DFT results

| Compound | Space group | Functional | Result |
|---|---|---|---|
| Pt2Pd3Fe4 | Imm2 | EAM (force field) | G_VRH 60.81 GPa; Young's modulus E in the Hill approximation 165.1 GPa; maximum phonon frequency at Γ (simulation cell) 263.3 1/cm; E_mix (ref. Fe4Pd5 and Fe4Pt5, both I4/mmm) 30.54 meV/atom; Poisson's ratio (Hill) 0.357; polycrystalline longitudinal elastic wave velocity v_l 4.577 km s⁻¹ |
| Au8Ag2InGa | C2/m | PET-MAD-S 1.6 (machine-learned potential) | G_VRH 13.48 GPa; Young's modulus E in the Hill approximation 38.74 GPa; maximum phonon frequency at Γ (simulation cell) 152.4 1/cm; E_mix (ref. Au4AgGa and Au4AgIn, both Cmmm) 0.122 meV/atom; Poisson's ratio (Hill) 0.437; polycrystalline longitudinal elastic wave velocity v_l 2.803 km s⁻¹ |
| AlRhIrTi | Imm2 | MACE-MPA-0 (machine-learned potential) | G_VRH 94.54 GPa; Young's modulus E in the Hill approximation 249.9 GPa; elastic stiffness c11 332.8 GPa; elastic stiffness c12 170.1 GPa; elastic stiffness c13 195.7 GPa; elastic stiffness c33 313.2 GPa |
| Fe4AsP3Se4 | P1 | MACE-MPA-0 (machine-learned potential) | G_VRH 104.0 GPa; Young's modulus E in the Hill approximation 251.6 GPa; maximum phonon frequency at Γ (simulation cell) 312.0 1/cm; E_mix (ref. FePSe and FeAsSe, both P21/c) 9.760 meV/atom; Poisson's ratio (Hill) 0.209; polycrystalline longitudinal elastic wave velocity v_l 6.530 km s⁻¹ |